## a-Ga-Zn-O (cation ratio Ga:Zn = 1:2), Zn atom (bonded to 4 O; 3.96 Å from the defect) at interstitial H (charge +1; as a hydroxyl; nearest metals Zn at 2.2 Å, Ga at 2.5 Å, Zn at 2.5 Å, Zn at 2.9 Å and Ga at 3.0 Å)
HSE06 on r2SCAN geometries results
remark: such values missed their lab check; a learned potential made the glass; the sign means little, as η is near 1
⁶⁷Zn quadrupole coupling C_Q (eQV_zz/h): -11.6 MHz

## breaking of the Ga-N bond in a cluster model of GaN, GaCl₂(H₂O)-NH₂, on reaction with HCl in the aqueous phase, reactants plus 3 explicit H2O, preformed etchant complex conc. 1 M, incoming group attaches to the metal first
r2SCAN-D4/SMD//B3LYP-D4 results
remark: this method missed its lab check; includes the metal's uptake of water; the metal may hold too few waters
free energy of the Ga–Cl bond-forming transition state TS1 relative to the isolated reactants at 25 °C: 15.3 kJ/mol
ΔG(TS2, Ga–N cleavage + H transfer) vs. separated reactants at 25 °C: 33.7 kJ/mol

## the reaction H2O2* → OOH* + H* on Ir(111) precovered with 1.9 (EtCp) per nm², 1.61 nm² cell
harmonic transition-state theory on RPBE//rev-vdW-DF2 results
remark: any barrier to entering the layer is left out
decadic logarithm of the reactive sticking coefficient at 300 °C in the absence of blocking by the layer: -8.0

## reaction TiCpCl3(g) + 3/2 Si2H6(g) → TiSi2(s) + CpH(g) + SiCl2(g) + 7/2 H2(g) + HCl(g)
ωB97M(2) with measured sublimation enthalpies and rev-vdW-DF2's formation energy of the solid results
remark: the same calculation in ωB97M-V missed its lab check
enthalpy change of the reaction at 298 K: 2.09 eV

## (001) facet of SnF₄, top Sn atom (originally bonded to 6 F) carrying 4 CF3COO (the surface has 4 F fewer), simulation cell with a 1.65 nm² cross-section parallel to the surface
r2SCAN+rVV10 results
remark: a state may be metastable
Bader partial charge on the tin atom: 2.70 e
total Bader charge on the ligands: -2.48 e
outward shift of the Sn atom: 2.85 Å
minimum Sn-surface bond length: 2.21 Å
CN of Sn to the surface (remaining bonds, excluding ligands): 1

## hydrolysis of the Si–H bond of the silicon cluster model Si(SiH₃)₃-H in water, cluster-continuum, 1 added explicit waters, pure H2O, direct pathway without adduct intermediate
PBE0-D3(BJ)/SMD//B3LYP-D4 results
remark: this method missed its lab check; the change with temperature is unreliable
decadic logarithm of the Eyring–Polanyi rate per bond in s⁻¹ at 80 °C in neat water: -12.5
decadic logarithm of the Eyring–Polanyi rate per bond in s⁻¹ at 160 °C in neat water: -9.1

## wurtzite GaN with Ca on 12.5% of the cation sites and Ge on 12.5% of the cation sites, stress-free, one quasi-random Ga36Ca6Ge6N48 cell
r2SCAN+rVV10 results
effective coordination of N atoms: 3.6
mean interatomic distance from N to its bonded neighbors: 1.947 Å

## bare GaN(10-10), Si atom (in H2ISi; bonded to 2 H and I, and to N of the surface) of reacted SiH2I2 (split into H2ISi (on Ga and N) and I (on Ga)), coverage 1.01 per nm²
r2SCAN+rVV10 results
remark: other products may be lower
internuclear distance of the silicon-hydrogen bond: 1.47 Å
internuclear distance of the silicon-iodine bond: 2.60 Å
Si–N bond length to the surface: 1.74 Å
height above the topmost non-hydrogen atom of the adsorbate-free surface: 1.9 Å

## elementary step SiBrN(CH₃)₂* → SiN(CH₃)₂* + Br* on the Si-terminated (210) surface of HfSi (cell with b < c < a)
r2SCAN+rVV10//rev-vdW-DF2 results
remark: not checked against measurements
reaction energy with each species adsorbed separately: -0.28 eV

## a-Ga-Zn-O (cation ratio Ga:Zn = 1:1), Zn atom (bonded to 4 O at 1.92 to 1.99 Å), quenched structure 5, no defects
HSE06 on r2SCAN geometries results
remark: such values missed their lab check; a learned potential made the glass
⁶⁷Zn quadrupole coupling C_Q (eQV_zz/h): 20.5 MHz

## beta-Ga₂O₃ in No. 12, hydrogen–lithium defect pair (Hᵢ–Li_Ga), charge 0, spin 1/2, on the Ga site with 4 O at a mean 1.84 Å, about C1 symmetry, nucleus: Li with 4 O at 1.79 to 2.01 Å, part of the defect, 1.9 Å from the atom with the most spin
HSE results
contact hyperfine coupling to the lithium-7 nucleus: -3.36 MHz
axial component b of the ⁷Li hyperfine tensor (A∥ = A_iso + 2b): 2.99 MHz
spin-up minus spin-down electron count in the atom's Voronoi cell: -0.003 electrons
integrated p spin density inside the atomic PAW sphere: -0.001 electrons

## corundum (Al₂O₃), yttrium–lanthanum defect pair (YAl–LaAl), charge 0, atom: O with 4 Al at 1.89 to 2.14 Å and 1 La at 2.84 Å, 2.8 Å from the defect
r²SCAN results
ground-state Bader charge of O: -1.67 e
O Bader charge variation ΔQ with respect to the perfect lattice: 0.00 e